Simulation summary

Compound & System & Method & Remark & Adsorption energy before reaction (negative if bound) [eV] & Reaction energy (from the separated reactants to the separated products) [eV] & Reaction energy (from the separated reactants to the adsorbed products, before desorption) [eV] & Desorption energy of the gaseous product [eV] \\
\hline
(101) face of α-cristobalite (SiO2) bearing 4.9 single silanols (≡Si–OH) per square nanometre & reaction Al-O-H* + TiCl4 → Al-O-TiCl3* + HCl (next cycle's ligand exchange; following O-H* + AlMe3 → O-AlMe2* + CH4 and then O-AlMe2* + H2O → O-AlMe(OH)* + CH4 and then O-AlMe(OH)* + H2O → O-Al(OH)2* + CH4; the grafted Al is bonded to one O and one OH of the surface), cell area 1.63 nm² & r2SCAN+rVV10 & not checked against measurements; the starting surface has a lower form & -1.17 & -0.55 & -0.77 & 0.22 \\